Calculated properties

Q: What does PBEsol give for the band of the O-H stretch of hydrogen-bonded OH bonded to two Al (one mode per cell) at the reacting site after the step O-H* + SiCl4 → O-SiCl3* + HCl on surface-hydroxylated α-Al2O3(0001) with bridge-bonded OH at an areal density of 15.3 nm⁻² (supercell cross-section 1.4 nm²) (remark: the product may have lower forms)?
A: The mean bond distance of the stretching bonds is 0.974 Å.

Q: What does r²SCAN+rVV10 give for layered hexagonal (held flat) Al0.67Sc0.33N with B on 16.7% of the cation sites (clamped to the wurtzite phase's (0001) plane at -1% biaxial strain, one quasi-random Al24Sc16B8N48 cell)?
A: The volume/cation is 21.06 Å^3, the ratio of lattice constants c/a is 1.504 and the mean in-plane stress (tensile positive) is -14.0 GPa.

Task: estimate the r²SCAN-D4//ωB97X-D3(BJ) result for the gas-phase ion-pair formation e⁻ + Si2H5 → SiH2⁻ + SiH3⁺ + e⁻ (remark: not checked against measurements).
Answer: thermodynamic threshold (T = 0 K) 9.61 eV

Task: estimate the r²SCAN with HSE06 band edges result for gold at a substitutional site in Ge (under the most favourable growth conditions for the dopant, Δμ_Au = 0 eV and Δμ_Ge = 0 eV relative to the elemental phases) (remark: an unsure finite-size correction; not checked against measurements).
Answer: energy of formation for net charge +1 with the electron chemical potential at the VBM 1.17 eV, energy of formation for net charge 0 with the electron chemical potential at the VBM 1.26 eV, energy of formation for net charge -1 with the electron chemical potential at the VBM 1.62 eV and defect formation energy at mid-gap 1.24 eV